| compound | space group | system | method | highest stable charge [e] | lowest stable charge [e] |
|---|---|---|---|---|---|
| 2H-MoS2 | P63/mmc | Pb on Mo's site | hybrid DFT (HSE06) | 0.00 | -2 |